{"formula": "monoclinic Fe2PtNi", "sg": "P2/m, #10", "xc": "optB88-vdW", "density of states within about 0.2 eV of the Fermi level [states/eV per atom]": 0.905, "mean Fermi velocity [10⁵ m/s]": 3.073, "spin polarisation near the Fermi level [%]": -55.97, "largest spin moment on one atom [μB]": 2.771}
{"formula": "tetragonal Fe2Co3Ni3", "sg": "P-4m2, #115", "case": "-1% (001) biaxial strain", "xc": "DFT-LDA", "density of states within about 0.2 eV of the Fermi level [states/eV per atom]": 0.896, "spin polarisation near the Fermi level [%]": -30.18, "largest spin moment on one atom [μB]": 2.558, "energy relative to the unstrained cell [meV/atom]": 2.017, "mean in-plane stress, positive in tension [GPa]": -2.991}
{"formula": "cubic W", "sg": "Im-3m, #229", "xc": "DFT-LDA", "density of states within about 0.2 eV of the Fermi level [states/eV per atom]": 0.464, "mean Fermi velocity [10⁵ m/s]": 8.429}
{"formula": "KIn2CSb", "sg": "P4mm", "case": "+3% biaxial strain in the (001) plane", "xc": "r2SCAN+D3(BJ)", "density of states within about 0.2 eV of the Fermi level [states/eV per atom]": 0.328}
{"formula": "orthorhombic Al4AsSb3", "sg": "Cmmm, #65", "case": "at 4 GPa", "xc": "DFT-LDA", "density of states within about 0.2 eV of the Fermi level [states/eV per atom]": 0.430}
{"formula": "tetragonal YFe2Si2", "sg": "I4/mmm, #139", "case": "+2% (001) biaxial strain", "xc": "PW91", "density of states within about 0.2 eV of the Fermi level [states/eV per atom]": 0.790}
{"formula": "Cu2Sb-type MnAlGe", "sg": "P4/nmm, #129", "case": "uniaxially strained by -2% along [001]", "xc": "GGA-PBEsol", "density of states within about 0.2 eV of the Fermi level [states/eV per atom]": 0.579, "spin polarisation near the Fermi level [%]": -60.07, "largest spin moment on one atom [μB]": 1.697, "energy relative to the unstrained cell [meV/atom]": 4.276, "uniaxial stress, positive in tension [GPa]": -4.659, "observed": "unstrained MnAlGe (Cu2Sb type, P4/nmm): ordered moment 1.7 μB (for Mn, M(I) site)"}
{"formula": "monoclinic CoNiCu", "sg": "C2, #5", "case": "-4.5% (010) biaxial strain", "xc": "r2SCAN+rVV10", "density of states within about 0.2 eV of the Fermi level [states/eV per atom]": 0.811, "spin polarisation near the Fermi level [%]": -66.17, "largest spin moment on one atom [μB]": 1.894}
{"formula": "monoclinic SnHgSeTe", "sg": "Pm, #6", "case": "+0.8% (100) biaxial strain", "xc": "r2SCAN meta-GGA", "remark": "doubtful: the k-mesh, or the interpolation on it, may be too coarse", "density of states within about 0.2 eV of the Fermi level [states/eV per atom]": 0.394}
{"formula": "cubic PtInAl", "sg": "F-43m, #216", "case": "+1.2% (001) biaxial strain", "xc": "GGA-PBEsol", "density of states within about 0.2 eV of the Fermi level [states/eV per atom]": 0.383, "mean Fermi velocity [10⁵ m/s]": 10.76, "energy relative to the unstrained cell [meV/atom]": 2.458, "mean in-plane stress, positive in tension [GPa]": 1.636}
{"formula": "rhombohedral PbCdSeTe", "sg": "R3m, #160", "case": "at the lattice parameters of HgCdSeTe", "xc": "r2SCAN meta-GGA", "density of states within about 0.2 eV of the Fermi level [states/eV per atom]": 0.037}
{"formula": "hexagonal NbWS2Se2", "sg": "P-6m2, #187", "case": "-1% (0001) biaxial strain", "xc": "RPBE", "density of states within about 0.2 eV of the Fermi level [states/eV per atom]": 0.483}